{"formula": "interfacial N in the Rh(111)/SiO2(0001) coincidence interface (crystalline SiO2, α-quartz structure, O-terminated)", "case": "most energetically favourable site, 1 impurity atom per 0.81 nm², cell matching 13:4, misorientation 13.9°, strain on SiO2 -1.5%/-1.5%", "xc": "r2SCAN meta-GGA", "remark": "an idealized interface, with no sites tried inside the SiO2", "Bader charge of the N solute [e]": -0.79, "Voronoi volume of the N solute [Å³]": 10.4}